{"formula": "NaLiH2", "sg": "#123", "xc": "r2SCAN", "theoretical density [g/cc]": 1.181, "average nearest-neighbour interatomic distance [Å]": 2.234, "average distance between Na and its 6 nearest neighbours [Å]": 2.239, "average distance between Li and its 6 nearest neighbours [Å]": 2.239}
{"formula": "CdPbSSe", "sg": "#119", "xc": "SevenNet-l3i5 (machine-learned potential)", "volume per atom [Å^3/atom]": 25}
{"formula": "AuIn", "case": "(110) surface slab, about 8 Å thick, with Ni for the outermost Au", "xc": "PBEsol", "average nearest-neighbour interatomic distance [Å]": 2.754, "thickness between the outermost atoms [Å]": 5.098, "substituent–host NN distance in the slab [Å]": 2.587}
{"formula": "Pd2AuAg", "sg": "P2/m", "xc": "PBE", "near-Fermi-level density of states (DOS, window half-width ≈ 0.4 eV) [states/eV per atom]": 0.553}